NiAgCu2 in P2/m, (100)-plane biaxial strain: +2%; HSE; near-Fermi-level density of states (DOS, window half-width ≈ 0.2 eV) 0.275 states/eV per atom; avg. Fermi velocity v_F 9.257 10⁵ m/s
L12 Ag3In; r²SCAN; near-Fermi-level density of states (DOS, window half-width ≈ 0.2 eV) 0.285 states/eV per atom; avg. Fermi velocity v_F 13.07 10⁵ m/s
Ti3Co3NiPtAl2 in Cm; GGA-PBEsol; near-Fermi-level density of states (DOS, window half-width ≈ 0.2 eV) 0.713 states/eV per atom; near-E_F spin polarization 6.45 %; largest on-site spin moment 0.697 Bohr magnetons
TaVPt8 in Cmmm; optB88-vdW (remark: doubtful: the k-mesh, or the interpolation on it, may be too coarse); near-Fermi-level density of states (DOS, window half-width ≈ 0.2 eV) 1.168 states/eV per atom
Ti4NiGaN2 in P-6m2; GGA-PBEsol; near-Fermi-level density of states (DOS, window half-width ≈ 0.2 eV) 0.708 states/eV per atom
Pb2CGe in R3m, ε = +1.5% along [0001], all other strain components zero; r²SCAN; near-Fermi-level density of states (DOS, window half-width ≈ 0.2 eV) 0.243 states/eV per atom; avg. Fermi velocity v_F 5.803 10⁵ m/s; E_strain 1.834 meV per atom; longitudinal stress in uniaxial tension (+) or compression (−) 1.536 GPa
Ba3Au4In2 in C2/m, -2.4% uniaxial strain along [010]; GGA-PBEsol; near-Fermi-level density of states (DOS, window half-width ≈ 0.2 eV) 0.641 states/eV per atom; E_strain 1.349 meV per atom; longitudinal stress in uniaxial tension (+) or compression (−) -0.616 GPa
Y4Sb3S in Pmm2, (100) in-plane biaxial strain of +1.5%, no out-of-plane cell relaxation; GGA-PBEsol; near-Fermi-level density of states (DOS, window half-width ≈ 0.2 eV) 0.371 states/eV per atom; E_strain 6.133 meV per atom; mean in-plane stress σ_∥ (positive = tensile) 2.357 GPa
Mo6AlSi in P4/mmm, lattice parameters set to Fe6AlSi values; r²SCAN-L; near-Fermi-level density of states (DOS, window half-width ≈ 0.2 eV) 0.653 states/eV per atom
Ta2Co in I4/mcm, +1% biaxial strain in the (110) plane; TM (remark: doubtful: the average over energy may be far from the value at the Fermi level itself, and can even change the other way); near-Fermi-level density of states (DOS, window half-width ≈ 0.2 eV) 0.889 states/eV per atom
La3BiSe2 in P-3m1, at p = 1.5 GPa; HSE; near-Fermi-level density of states (DOS, window half-width ≈ 0.2 eV) 0.355 states/eV per atom
FeIr4Ni2Pd in Pm; r²SCAN; near-Fermi-level density of states (DOS, window half-width ≈ 0.2 eV) 1.076 states/eV per atom; near-E_F spin polarization -13.13 %; largest on-site spin moment 3.183 Bohr magnetons
Sc3FeSn in Pm-3m; r²SCAN; near-Fermi-level density of states (DOS, window half-width ≈ 0.2 eV) 0.690 states/eV per atom
Ba4Mg3Zn in P4/mmm, (001) in-plane biaxial strain of +2.4%, no out-of-plane cell relaxation; LDA; near-Fermi-level density of states (DOS, window half-width ≈ 0.2 eV) 0.827 states/eV per atom; E_strain 5.970 meV per atom; mean in-plane stress σ_∥ (positive = tensile) 1.033 GPa
Cu4Ga in I-42m; LDA; near-Fermi-level density of states (DOS, window half-width ≈ 0.2 eV) 0.386 states/eV per atom
Nb2Co3Al in P4/mmm, (110)-plane biaxial strain: +4.5%; r²SCAN; near-Fermi-level density of states (DOS, window half-width ≈ 0.2 eV) 0.855 states/eV per atom; E_strain 37.91 meV per atom; mean in-plane stress σ_∥ (positive = tensile) 9.817 GPa
PuRh3 in Pm-3m, (110)-plane biaxial strain: +3%; LAK; near-Fermi-level density of states (DOS, window half-width ≈ 0.2 eV) 4.259 states/eV per atom; avg. Fermi velocity v_F 1.015 10⁵ m/s
Sc4ZrFe5 in P4/mmm, at 6 GPa; AM05; near-Fermi-level density of states (DOS, window half-width ≈ 0.2 eV) 1.175 states/eV per atom; largest on-site spin moment 1.560 Bohr magnetons
NbPtS4 in P2/m; HSE06+D3(BJ); near-Fermi-level density of states (DOS, window half-width ≈ 0.2 eV) 0.460 states/eV per atom
ZnSiN2 in R-3m, lattice parameters set to ZnCN2 values; HSE; near-Fermi-level density of states (DOS, window half-width ≈ 0.2 eV) 0.074 states/eV per atom
UV2 in Fd-3m; GGA-PBEsol; near-Fermi-level density of states (DOS, window half-width ≈ 0.2 eV) 1.942 states/eV per atom
CuZnTe2 in P3m1; r²SCAN; near-Fermi-level density of states (DOS, window half-width ≈ 0.2 eV) 0.488 states/eV per atom; avg. Fermi velocity v_F 4.726 10⁵ m/s
BaAuSn3 in I4mm, (001)-plane biaxial strain: -3%; r²SCAN; near-Fermi-level density of states (DOS, window half-width ≈ 0.2 eV) 0.203 states/eV per atom; E_strain 14.65 meV per atom; mean in-plane stress σ_∥ (positive = tensile) -2.882 GPa
TaRuFe2 in P4/mmm; MS1; near-Fermi-level density of states (DOS, window half-width ≈ 0.2 eV) 0.536 states/eV per atom; avg. Fermi velocity v_F 4.512 10⁵ m/s; near-E_F spin polarization -46.66 %; largest on-site spin moment 1.334 Bohr magnetons
Nb3CoNi2Si3 in P3m1, (0001)-plane biaxial strain: -0.5%; r²SCAN (remark: doubtful: the average over energy may be far from the value at the Fermi level itself, and can even change the other way); near-Fermi-level density of states (DOS, window half-width ≈ 0.2 eV) 0.482 states/eV per atom
VSn2S3Te2Se in Cm, lattice parameters set to TaSn2S3Te2Se values; r²SCAN+rVV10 (remark: doubtful); near-Fermi-level density of states (DOS, window half-width ≈ 0.2 eV) 0.400 states/eV per atom
Hf2Co3NiSi4 in P-4m2; GGA-PBEsol; near-Fermi-level density of states (DOS, window half-width ≈ 0.2 eV) 0.652 states/eV per atom; near-E_F spin polarization 5.46 %; largest on-site spin moment 0.350 Bohr magnetons; magnetocrystalline anisotropy energy (MAE, easy axis positive) 0.000 meV per atom; magnetocrystalline anisotropy energy per unit volume (positive values favor an easy axis) -0.004 MJ/m³; local orbital moment on the most magnetic species 0.011 Bohr magnetons
Re5Si in Cmmm; optB88-vdW; near-Fermi-level density of states (DOS, window half-width ≈ 0.2 eV) 1.041 states/eV per atom
TaW2Ru in Fm-3m; WC; near-Fermi-level density of states (DOS, window half-width ≈ 0.2 eV) 0.860 states/eV per atom; avg. Fermi velocity v_F 3.852 10⁵ m/s
CaInVF6 in P312, +2% uniaxial strain along [0001]; BLYP; near-Fermi-level density of states (DOS, window half-width ≈ 0.2 eV) 0.916 states/eV per atom; near-E_F spin polarization 100 %; largest on-site spin moment 1.829 Bohr magnetons
Ru6CoCu in Pm-3, lattice parameters set to Ru6CoAg values; r²SCAN; near-Fermi-level density of states (DOS, window half-width ≈ 0.2 eV) 1.310 states/eV per atom; near-E_F spin polarization 6.53 %; largest on-site spin moment 2.004 Bohr magnetons
V2W7 in P-3m1; BLYP; near-Fermi-level density of states (DOS, window half-width ≈ 0.2 eV) 0.434 states/eV per atom